DFT results

Task: estimate the PBEsol+D3(BJ) result for zinc metagermanate (ZnGeO3) in R-3c.
Answer: calculated electronic band gap 1.41 eV

Q: What does HSE06 give for RbKCs2Te2 in P-4m2?
A: The calculated electronic band gap is 2.56 eV.

Q: What does r2SCAN give for Pt2Ru4WTa in I4/mmm?
A: The calculated electronic band gap is 0.00 eV.

Q: What does HSE06 give for AgAlGeO4 in I-4?
A: The calculated electronic band gap is 3.46 eV.

Q: What does r2SCAN-L give for BiAl4InSb4 in Cm?
A: The calculated electronic band gap is 0.97 eV.

Q: What does LDA give for hexagonal GST-147 (+0.75% uniaxial strain along [11-20])?
A: The calculated electronic band gap is 0.20 eV.
When GeSb4Te7 (amorphous) is measured, the optical gap is 0.5 eV (film, optical transmission).

Task: estimate the HSE06 result for HgNa2Br3Cl in Cm.
Answer: calculated electronic band gap 3.24 eV

Task: estimate the rVV10 result for KLiCu2Se2 in C2/m.
Answer: calculated electronic band gap 0.27 eV